DFT results

Q: What does DFT-r2SCAN give for Gd3AlS6 (Cmc2_1, No. 36)?
A: The d_NN(Al–S) is 2.25 Å and the d_NN(Gd–S) is 2.70 Å.

Q: What does DFT-r2SCAN give for Rb2Ba2NpO6 (C2/m, No. 12)?
A: The average volume per atom is 22 A^3/atom.